Calculated properties

W$_9$O$_{25}$Cl$_4$ in P-1 by DFT (r2SCAN) -> V/N 22 Å3/atom
NbSn$_2$LuO$_6$ in R3m by GW (G0W0@r²SCAN) -> calculated energy gap 4.0 eV